DFT results

DFT-HSE06 run on rhombohedral CuLi4Br5 in R3m finished: volume per atom = 24.7 Å3/atom